DFT-PBE run on GaAl2N3 (P63mc, hexagonal), neutral vacancy on the Al sublattice (site 2 of 2), vs. pure elements, 48 atoms/cell finished: formation energy = 8.88 eV
PBE+D3 run on ordered AlP0.4As0.6 (Imm2, orthorhombic), neutral vacancy on the As sublattice (site 2 of 2), supercell of 30 atoms (remark: doubtful: the moment doesn't fit the electron count, so bands are partly filled on this k-mesh) finished: calculated largest gap near E_F = 0.606 eV, calculated energy separation between the highest filled and lowest empty states = 0.000 eV
DFT-PBEsol run on Cd2HgSeTe2 (P3m1, trigonal) finished: enthalpy of formation = -0.33 eV atom⁻¹
DFT-r2SCAN run on ordered Ta0.6Nb0.4C (C2/m, monoclinic) finished: density of states within about 0.4 eV of the Fermi energy = 0.327 states/eV per atom
DFT-r2SCAN run on A-Gd2O3, neutral interstitial H atom, supercell of 30 atoms (remark: doubtful) finished: total magnetization of the cell = 83.57 μB, largest local magnetic moment (spin contribution) = 6.813 μB
DFT (LDA) run on NiBr2 (R-3m), sheet, 3 layers finished: largest local magnetic moment (spin contribution) = 1.306 μB
PET-OMat-S+D3(BJ) (machine-learned potential) run on Li3PSe2S2 (Fmm2, orthorhombic) finished: arithmetic mean of the Voigt and Reuss shear moduli = 10.99 GPa, polycrystalline Young's modulus (Hill) = 29.82 GPa, highest phonon frequency at q = 0 for the cell used in the calculation = 513.0 1/cm, enthalpy of mixing ΔH_mix from the I-42m end members Li3PS4 and Li3PSe4 = 4.191 meV per atom
PET-OMAD-S (machine-learned potential) run on Ga2Al3As4Sb (R3m), (11-20) surface, 8.2 Å film finished: surface formation energy = 0.64 J/m^2
DFT-PBEsol run on MgPb2 (P-6m2, hexagonal), Au dopant on a Mg site, 12.5% Au doping (remark: doubtful) finished: density of states within about 0.4 eV of the Fermi energy = 0.392 states/eV per atom
DFT-r2SCAN run on InGa2Al2As5(010) surface (Cm, monoclinic), 8.2 Å slab finished: electron affinity (EA) = 3.94 eV
DFT-PBE run on ordered Cd0.5Hg0.5Te (P-4m2, tetragonal), Bi dopant on a Hg site, site fraction 1/8 finished: a-axis length = 4.754 Å, lattice parameter c = 6.621 Å, mean distance between the dopant and its 4 nearest neighbours = 3.067 Å, atomic volume change ΔΩ/Ω_0 = 2.197 %
TPSS run on quartz-type GeO2(0001) surface, 5.7 Å slab (remark: doubtful: it includes the strain energy of another functional's geometry) finished: surface formation energy = 1.68 J/m^2